Within r²SCAN+rVV10, an inhibitor layer of 2,2,6,6-tetramethyl-3,5-heptanedione (enol) (bound by Hthd → C11H19O2* + ½ H2) on TiN (100), bare (A = 1.78 nm² per cell) (remark: this method missed its lab check on layers' densities and losses) is found to have a saturation coverage (until sites run out or further molecules gain over 1.5 eV less than the first) of 1.7 molecules per nm².
Within HSE06-D3(BJ)//r²SCAN+rVV10, an inhibitor layer of (3-aminopropyl)triethoxysilane (bound by APTES + H* → SiC7H18NO2* + C2H6O) on amorphous Al2O3 with 7.2 OH/nm² (A = 1.11 nm² per cell) (remark: r2SCAN+rVV10 missed its lab check on layers' densities and losses; one more molecule would fit; one patch of a glass that a learned potential made; the slab has a lower form) is found to have a saturation coverage (until sites run out or further molecules gain over 0.9 eV less than the first) of 0.9 molecules per nm².
An inhibitor layer of butanethiol (bound by BuSH → C4H9S* + H*, opening a bond of the surface) on Si0.5Ge0.5(100) with Si-OH and Ge-H on every dimer, zigzagging between the two sides of the row (A = 1.22 nm² per cell) was studied in ωB97M-V//r²SCAN+rVV10 (remark: r2SCAN+rVV10 missed its lab check on layers' densities and losses; one more molecule would fit; this layer may not form), where its saturation coverage (until sites run out or further molecules gain over 0.5 eV less than the first) equals 1.6 molecules per nm².
Within RPBE//r²SCAN+rVV10, an inhibitor layer of butanethiol (bound by BuSH → C4H9S* + ½ H2) on clean rhodium (111) surface (A = 0.99 nm² per cell) (remark: r2SCAN+rVV10 missed its lab check on layers' densities and losses; its electronic state is in doubt) is found to have a saturation coverage (until sites run out or further molecules gain over 2.0 eV less than the first) of 6.0 molecules per nm².